Computed values

Ir(111) with 0.25 ML of O in fcc hollows, (2×2), band of the antisymmetric C-H stretch of CH3 bonded to C (2 modes per cell) at the reacting site after the step Ru(EtCp)2 → C14H17Ru* + H* (Ru(EtCp)2 dissociates at a C-H bond of an ethyl's CH3), A_cell = 1.0 nm²
functional: PBEsol
remark: not checked against measurements; the product may have lower forms
I_IR per cell (E ⊥ surface): 1.9 km/mol

a-SiO₂ (4.1 OH/nm²), band of the Si-O stretch of OH bonded to Si (mixed with the motion of the slab's own bonds; 4 modes per cell) at the reacting site after the step O-H* + SiMe3(NEt2) → O-SiMe2(NEt2)* + CH4, A_cell = 1.5 nm²
functional: rev-vdW-DF2
remark: not checked against measurements; one small patch, and a learned potential made the glass; the product may have lower forms
I_IR per cell (E ⊥ surface): 140 km/mol